Computed values

Crystal	Symmetry	System	Theory	Remark	Electron effective mass [electron masses]	expt.
ordered In0.875Al0.125P0.875As0.125	Pm	-	PBEsol	-	0.06	-
ordered Sr0.5Ca0.5CO3	Pmc21	under biaxial strain of +1.5% in the (001) plane	LDA	-	1.17	-
Pb2HfZrO6	P4/mmm	-	r²SCAN	doubtful	0.29	-
La2TiBiO6	R3	-	PBE	doubtful	6.26	-
BiSbSe3	-	2D sheet, in-plane εxx = εyy = +1.2%	PBE	-	0.11	-
4H-SnS2	-	-	PBE+D3(BJ)	-	0.36	-
ordered Ge2.5Si0.5N4	F-43m	under biaxial strain of +3% in the (111) plane, other dimensions fixed	PBE	-	0.26	-
TaNb2VO10	Pm	at 12 GPa	LDA	doubtful	2.09	-
ordered GaP0.25As0.75	Amm2	under biaxial strain of +1.5% in the (001) plane	PBEsol+SOC	-	0.04	GaP0.25As0.75 (alloy, F-43m): electron mass 0.15 m_e (5.7e+18 carriers per cm³, 300 K, n-type, reflectivity and Faraday rotation)
CaHfO3	Pm-3m	lattice fixed to that of CaTiO3	PBEsol	-	0.43	-
CaCuF4	I4/mcm	-	PBE	-	3.11	-
Ba2ZrTiO6	Fm-3m	+1.5% biaxial strain in the (001) plane	SCAN	-	0.68	-
NaI	Fm-3m	-4.5% strain applied along the [111] axis	PBEsol	-	0.26	-
Sr2HgB2O6	R-3m	under biaxial strain of -1% in the (0001) plane	r²SCAN	-	0.38	-
ZnBi2Te4	-	2D sheet	LDA	-	0.21	-
ReSSe	P-1	-	PBE+D3(BJ)	doubtful	0.75	-